Computed values

[SevenNet-0 (machine-learned potential)] RbLiPdF6 (rubidium lithium palladium fluoride) (space group No. 149): elastic constant C44 = 11.87 GPa, ν_H = 0.313, polycrystalline longitudinal elastic wave velocity v_l = 3.399 km s⁻¹, polycrystalline shear wave velocity = 1.775 km s⁻¹, elastic-constant Debye temperature T_D = 230.5 K
[PET-OMAD-S (machine-learned potential)] NbPd6Sb (niobium palladium antimonide) (space group No. 123): elastic constant C44 = 78.75 GPa, ν_H = 0.352, polycrystalline longitudinal elastic wave velocity v_l = 4.714 km s⁻¹, polycrystalline shear wave velocity = 2.252 km s⁻¹, elastic-constant Debye temperature T_D = 302.5 K
[GGA-PBEsol] K2NaBi intermetallic (space group No. 194): elastic constant C44 = 7.28 GPa, ν_H = 0.233, polycrystalline longitudinal elastic wave velocity v_l = 2.767 km s⁻¹, polycrystalline shear wave velocity = 1.633 km s⁻¹, elastic-constant Debye temperature T_D = 159.1 K
[GGA-PBEsol] SrMgLa2 (space group Fm-3m): elastic constant C44 = 28.56 GPa, direction-averaged Drude plasma frequency = 3.014 eV, ρ_0λ averaged over transport directions = 19.89 10⁻¹⁶ Ω m², ν_H = 0.300
[GGA-PBEsol] MgScIrCu intermetallic (space group No. 216): elastic constant C44 = 68.64 GPa, ν_H = 0.351, polycrystalline longitudinal elastic wave velocity v_l = 4.578 km s⁻¹, polycrystalline shear wave velocity = 2.191 km s⁻¹, elastic-constant Debye temperature T_D = 293.4 K
[PET-MAD-S 1.6 (machine-learned potential)] ZrTi3Ag4 (space group P4mm): elastic constant C44 = 81.48 GPa, ν_H = 0.326, polycrystalline longitudinal elastic wave velocity v_l = 4.825 km s⁻¹, polycrystalline shear wave velocity = 2.450 km s⁻¹, elastic-constant Debye temperature T_D = 313.2 K
[PET-MAD-S 1.6 (machine-learned potential)] TiMoAlN (titanium molybdenum aluminum nitride) (space group No. 187): elastic constant C44 = 110.5 GPa, ν_H = 0.265, polycrystalline longitudinal elastic wave velocity v_l = 7.106 km s⁻¹, polycrystalline shear wave velocity = 4.016 km s⁻¹, elastic-constant Debye temperature T_D = 564.7 K
[PET-MAD-S 1.6 (machine-learned potential)] Cs2KCl3 (cesium potassium chloride) (space group No. 164): elastic constant C44 = 12.49 GPa, ν_H = 0.284, polycrystalline longitudinal elastic wave velocity v_l = 2.947 km s⁻¹, polycrystalline shear wave velocity = 1.619 km s⁻¹, elastic-constant Debye temperature T_D = 159.1 K
[PET-OMAD-S (machine-learned potential)] SrAlPd2Ga (space group I-4m2): elastic constant C44 = 33.00 GPa, ν_H = 0.374, polycrystalline longitudinal elastic wave velocity v_l = 3.990 km s⁻¹, polycrystalline shear wave velocity = 1.792 km s⁻¹, elastic-constant Debye temperature T_D = 222.9 K
[MACE-MPA-0 (machine-learned potential)] SrAg2Zn intermetallic (space group No. 160): elastic constant C44 = 12.54 GPa, ν_H = 0.316, polycrystalline longitudinal elastic wave velocity v_l = 2.927 km s⁻¹, polycrystalline shear wave velocity = 1.520 km s⁻¹, elastic-constant Debye temperature T_D = 173.1 K
[SevenNet-l3i5 (machine-learned potential)] SrAuP (strontium gold phosphide) (space group No. 187): elastic constant C44 = 14.53 GPa, ν_H = 0.351, polycrystalline longitudinal elastic wave velocity v_l = 3.397 km s⁻¹, polycrystalline shear wave velocity = 1.629 km s⁻¹, elastic-constant Debye temperature T_D = 189.4 K
[MACE-MPA-0 (machine-learned potential)] YScIn2N4 (space group R-3m): elastic constant C44 = 64.97 GPa, ν_H = 0.265, polycrystalline longitudinal elastic wave velocity v_l = 5.953 km s⁻¹, polycrystalline shear wave velocity = 3.366 km s⁻¹, elastic-constant Debye temperature T_D = 473.3 K
[PET-OMAD-S (machine-learned potential)] ScAu2Sb (space group P4/mmm): elastic constant C44 = 31.63 GPa, ν_H = 0.388, polycrystalline longitudinal elastic wave velocity v_l = 3.480 km s⁻¹, polycrystalline shear wave velocity = 1.488 km s⁻¹, elastic-constant Debye temperature T_D = 187.2 K
[PET-OMat-S (machine-learned potential)] NaBeAs (sodium beryllium arsenide) (space group No. 129): elastic constant C44 = 28.43 GPa, ν_H = 0.220, polycrystalline longitudinal elastic wave velocity v_l = 4.986 km s⁻¹, polycrystalline shear wave velocity = 2.986 km s⁻¹, elastic-constant Debye temperature T_D = 378.3 K
[rev-vdW-DF2] Ir2ZnGe (iridium zinc germanide) (space group No. 225): elastic constant C44 = 62.99 GPa, ν_H = 0.409, polycrystalline longitudinal elastic wave velocity v_l = 4.288 km s⁻¹, polycrystalline shear wave velocity = 1.686 km s⁻¹, elastic-constant Debye temperature T_D = 235.5 K
[SevenNet-0 (machine-learned potential)] kesterite BeCu2SnSe4: elastic constant C44 = 25.57 GPa, ν_H = 0.356, polycrystalline longitudinal elastic wave velocity v_l = 4.062 km s⁻¹, polycrystalline shear wave velocity = 1.922 km s⁻¹, elastic-constant Debye temperature T_D = 229.6 K